TASK on r2SCAN+rVV10 geometries gives a shorted capacitor of polar (Pca21) Hf0.5Zr0.5O2 (001) between Ti-ended TiN(111) electrodes (8 cation planes thick, ordered alloy, rock-salt TiN strained to fit the film, abrupt single-domain model, polarization counted from cubic fluorite, with Al in place of the metal of the electrode's first plane at its top interface, polarized away from the top interface) (remark: not checked against measurements; the film became distorted at an interface) an internal electric field along the film normal (positive along the polarization) of -3.4 MV/cm.